Calculated properties

Calculations on Mg2PbSnTe4 (space group P2/m) with DFT (r2SCAN) yield a lowest optical-branch frequency at the BZ center (negative for an imaginary mode) of 37.12 1/cm.
With PBEsol+DMFT, we obtain for Sr2Ag2CoO2S2 (space group I4/mmm) a max. long-lived d moment (PM state) of 2.828 μ_B and a largest instantaneous d-shell magnetic moment of 2.870 μ_B.